DFT results

## trigonal Pd2IrTe6 [P-31m]
HISS results
density of states within about 0.4 eV of the Fermi level: 0.261 states/eV per atom

## orthorhombic Cr3V(001) slab [Cmcm], 6.0 Å slab
GGA-PBEsol results
surface energy: 3.57 J/m²

## Fe4Sb4Se3S [P1]
MS-PBEl results
remark: doubtful: it includes the strain energy of another functional's geometry
formation energy: -0.25 eV per atom

## hexagonal AuTi6As2(10-10) slab [P-62m], 18.2 Å slab
SOGGA results
work function: 3.96 eV